Computed values

monoclinic Ta₂PdTe₆ in C2/m, #12, 2D form, 1 layer; HSE06 hybrid DFT; average DOS within approximately ±0.2 eV of the Fermi level: 0.150 states/eV per atom
orthorhombic SnCu₂GeO₆ in Pmm2, #25; rev-vdW-DF2; average volume per atom: 12.3 Å3/atom
tetragonal Ga₂LiCo₃ in P4/mmm, #123; DFT (PBEsol); elastic constant C13: 109.4 GPa; elastic constant C33: 212.4 GPa; elastic constant C44: 104.5 GPa; largest atomic spin magnetic moment: 0.191 μ_B; Hill-averaged Poisson ratio: 0.278
Mo₂Nb₂Zr, (001) thin film, about 9 Å thick (on the ordered crystal's own axes), with Cr for the outermost Mo; r2SCAN meta-GGA (remark: doubtful); work function Φ: 4.18 eV
tetragonal PdBaGeSi₂ in I4mm, #107, Pb-on-Ge substitution, 1 in 5; r2SCAN meta-GGA; lattice parameter a: 4.499 Å; cell length c: 10.47 Å; average of the 5 shortest interatomic distances from the doping site: 2.902 Å; ΔV/V (per-atom volumes): 2.600 %
Mg4NiO5 in C2/m; rigid-ion Morse (force field); average volume per atom: 9.5 Å3/atom
tetragonal Al₃AgCo₂ in P4/mmm, #123, (110) surface plane, 4.0 Å film; MS-PBEl (remark: doubtful: it includes the strain energy of another functional's geometry); surface energy: 1.76 J/m²
tetragonal La₈Ge₅Sn in I-4, #82, As-on-Ge substitution (site 1 of 2), 1 in 10; DFT (PBEsol); average DOS within approximately ±0.4 eV of the Fermi level: 0.643 states/eV per atom